Simulation summary

Compound	Space group	Functional	Refractive index at 589 nm (at 3° from c)	Refractive index at 589 nm (along b)	Refractive index at 589 nm (nearly perpendicular to the bc plane)
Cu2ZrTeS2	C2/m	r2SCAN shifted to the HSE06 gap	3.46	3.46	4.33